DFT results

With DFT-PBEsol, we obtain for SrLa4Mg in P4/mmm, No. 123 a density of states within about 0.4 eV of the Fermi energy of 1.306 states/eV per atom. With DFT-PBEsol, we obtain for a neutral Ti interstitial in NaZr2TiF11 in C2/m (30-atom cell) a density of states within about 0.4 eV of the Fermi energy of 0.279 states/eV per atom, a spin polarisation of the electronic states near the Fermi level of 54.61 %, a net spin magnetic moment per cell of 4 Bohr magnetons and a maximum spin magnetic moment on a single atom of 1.130 Bohr magnetons. With DFT-r2SCAN, we obtain for Pd substituting for Cu (next to 6 Ag and 6 Cu) in Ag2Cu7 in R-3 (1 in 28) a density of states within about 0.4 eV of the Fermi energy of 0.287 states/eV per atom. Calculations on a Li dopant on a Pd site in Ba8Pd3Cu in R-3m, No. 166 (sublattice concentration 1/6) with BLYP yield a density of states within about 0.4 eV of the Fermi energy of 0.665 states/eV per atom. Calculations on a Sc dopant on a Hf site in HfTa5C6 in P-3m1, No. 164 (sublattice concentration 1/4) with DFT-r2SCAN yield a density of states within about 0.4 eV of the Fermi energy of 0.285 states/eV per atom. With optB88-vdW, we obtain for V3P in Pm-3n, No. 223 a density of states within about 0.4 eV of the Fermi energy of 0.842 states/eV per atom. With DFT-PBEsol, we obtain for Mn2CoFe3 in P-3m1, No. 164 a density of states within about 0.4 eV of the Fermi energy of 1.345 states/eV per atom, a spin polarisation of the electronic states near the Fermi level of 25.60 %, a maximum spin magnetic moment on a single atom of 2.052 Bohr magnetons, a MCA energy (positive for easy-axis anisotropy) of 0.018 meV/atom, a magnetocrystalline anisotropy energy density (positive for an easy axis) of 0.275 MJ/m³ and a M_orb for the most magnetic atomic species of 0.043 Bohr magnetons. With DFT-r2SCAN, we obtain for NiZnAl4 in I41/amd, No. 141 a density of states within about 0.4 eV of the Fermi energy of 0.291 states/eV per atom. Calculations on a neutral Ni vacancy (next to 8 Ni and 4 Ta) in TaNi6In in P4/mmm (32-atom cell) with DFT-PBEsol (remark: doubtful: the average over energy may be far from the value at the Fermi level itself, and can even change the other way) yield a density of states within about 0.4 eV of the Fermi energy of 0.445 states/eV per atom. With DFT-HSE06, we obtain for a neutral vacancy on the Hf sublattice in ScHfPt4In2 in P-6m2, No. 187 (32-site supercell) a density of states within about 0.4 eV of the Fermi energy of 0.426 states/eV per atom. With DFT-PBEsol, we obtain for the neutral O self-interstitial in Ca3TaO6 in R-3, No. 148 (40-site supercell) a density of states within about 0.4 eV of the Fermi energy of 0.562 states/eV per atom. With DFT-PBEsol, we obtain for a neutral vacancy on the Y sublattice in MgLa2YCo in P4/mmm, No. 123 (30-site supercell) a density of states within about 0.4 eV of the Fermi energy of 1.130 states/eV per atom. With rSCAN, we obtain for Be substituting for Si in A15 V3Si in Pm-3n (1 in 8) a density of states within about 0.4 eV of the Fermi energy of 1.232 states/eV per atom. Calculations on a sheet of AgSeO3 with DFT-PBEsol yield a density of states within about 0.4 eV of the Fermi energy of 0.434 states/eV per atom. With DFT-r2SCAN, we obtain for a neutral vacancy on the Ni sublattice (site 1 of 4) in Ni9Al2Ge in P4/mmm, No. 123 (48-site supercell) a density of states within about 0.4 eV of the Fermi energy of 0.621 states/eV per atom, a spin polarisation of the electronic states near the Fermi level of -42.22 %, a net spin magnetic moment per cell of 8.252 Bohr magnetons and a maximum spin magnetic moment on a single atom of 0.371 Bohr magnetons. Calculations on Pd3Bi2MnO8 in P-1 with r²SCAN+rVV10 yield a density of states within about 0.4 eV of the Fermi energy of 0.167 states/eV per atom, a spin polarisation of the electronic states near the Fermi level of 13.69 % and a maximum spin magnetic moment on a single atom of 2.714 Bohr magnetons. With DFT-HSE06, we obtain for a neutral vacancy on the Lu sublattice in LuIr3B2 in P6/mmm, No. 191 (36-site supercell) a density of states within about 0.4 eV of the Fermi energy of 0.281 states/eV per atom. With HSE12s, we obtain for neutral C in an interstitial position in MgIn2Bi in P4/mmm, No. 123 (32-site supercell) a density of states within about 0.4 eV of the Fermi energy of 0.372 states/eV per atom. Calculations on a neutral In vacancy (next to 1 N) in In6NPSb4 in Pmm2 (24-atom cell) with DFT (LDA) yield a density of states within about 0.4 eV of the Fermi energy of 0.376 states/eV per atom. Calculations on TiVO4 in I41md, No. 109 with DFT-r2SCAN yield a density of states within about 0.4 eV of the Fermi energy of 0.283 states/eV per atom, a spin polarisation of the electronic states near the Fermi level of 99.85 %, a maximum spin magnetic moment on a single atom of 1.054 Bohr magnetons and an excess enthalpy over a mechanical mixture of P42/mnm VO2 and P42/mnm TiO2 of 21.64 meV/atom. Calculations on Zr4GaSnN2 in P-6m2 with r²SCAN-L yield a density of states within about 0.4 eV of the Fermi energy of 0.423 states/eV per atom. Calculations on Mo2Mn2VCo in C2/m, No. 12 with WC yield a density of states within about 0.4 eV of the Fermi energy of 1.231 states/eV per atom and an excess enthalpy over a mechanical mixture of R-3m Mo2Mn3Co and R-3m Mo2V3Co of -36.76 meV/atom. With DFT-r2SCAN, we obtain for La3YAg4O4 in I4mm, No. 107 a density of states within about 0.4 eV of the Fermi energy of 0.210 states/eV per atom and an excess enthalpy over a mechanical mixture of P4/nmm LaAgO and P4/nmm YAgO of 5.284 meV/atom. Calculations on a neutral vacancy on the Sc sublattice in Sc2IrCo in P4/mmm, No. 123 (32-site supercell) with DFT-PBEsol yield a density of states within about 0.4 eV of the Fermi energy of 0.500 states/eV per atom and a maximum spin magnetic moment on a single atom of 0.000 Bohr magnetons.